Calculated properties

formula; symmetry; case; method; calculated energy gap [eV]
CrWOs6; P-3m1; -; SG4; 0.00
CuLaCa₂ (110); P4mm; 7.6 Å film; LDA; 0.00
Ta2MoO6; C2/m; -; HSE06; 0.00
Ga₄NiCo₂Ir; R3̄m; -; HSEsol; 0.00
CaPtAl; P4/nmm; (100) surface, 4.2 Å film; HSE06; 0.00
CaLi₂I₄ (110); C2/m; 13.0 Å film; HSE06; 4.95
SrIrSi; P4/nmm; -; HSEsol; 0.00
Fe₂BaH₆; -; (101̄1)-oriented slab, about 9 Å thick (on the ordered crystal's own axes), with Cl for the outermost H; vdW-DF-cx; 0.00
SrGaAlSe4; P4/nbm; (101) surface, 12.0 Å film; LDA; 1.81
Ag₃Au (001); Cmcm; 7.1 Å film; PBEsol; 0.00
Cu₂Pd₅Sb (100); I4/mmm; 8.1 Å film; HSE06; 0.00
AgAl3; Pmmn; (010) surface, 8.0 Å film; v2-sregTM; 0.00
CuZr₄Se₄S₄ (001); F4̄3m; 10.4 Å film; HSEsol; 0.00
ScTe4; P4/mcc; -; r²SCAN; 0.00
Nb5Ge; Cmmm; (010) surface, 20.3 Å film; HSE06; 0.00
CuIrRu; -; (101)-oriented slab, about 10 Å thick, with Ag for the outermost Cu; HSE06; 0.00